Computed values

Crystal  Case  Functional  Shortest nonbonded distance from adsorbate Cl to surface Cl [Å]  Largest change in B-Cl bond length on adsorption [Å]
BCl3 on chlorinated α-Al2O3(0001) whose surface carries 5.1 terminal Cl and 5.1 bridging OH groups per square nanometre  molecular adsorption, coverage 0.73 nm⁻²  r2SCAN+rVV10  3.76  0.001